crystal  space group  case  method  remark  result
Hf3In2Ga  Cmcm  -  r2SCAN  -  volume per atom 20 Å³ per atom
RuLaSiO<sub>5</sub>  P-1, No. 2  -  r2SCAN  -  heat of formation -2.7 eV per atom
iron mononitride  P4<sub>2</sub>/mnm, No. 136  (310) slab  r2SCAN  -  surface energy 1.7 J/m2
MgNiH4  I4/mcm  -  HSE06  -  calculated bandgap 1.2 eV
SrCr4N4  I4/m  -  r2SCAN  -  modulus of rigidity 109 GPa; Young's modulus of elasticity 268 GPa
Ti<sub>4</sub>MnInGa<sub>2</sub> intermetallic  P4/mmm, No. 123  (201) slab  r2SCAN  -  work function φ 4.4 eV
ruthenium rhenium oxide (RuReO<sub>6</sub>)  R-3, No. 148  -  r2SCAN  -  modulus of rigidity 85 GPa; Young's modulus of elasticity 155 GPa
LiCo<sub>2</sub>Rh intermetallic  Pm, No. 6  -  r2SCAN  the magnetic order is undecided  magnetic moment 1.0 μB per atom